Computed values

Within revPBE, ordered In₀.₇₅Ga₀.₂₅N in P-43m (remark: doubtful: it includes the strain energy of another functional's geometry) is found to have an energy of mixing from GaN and InN in the F-43m structure of 29.21 meV/atom.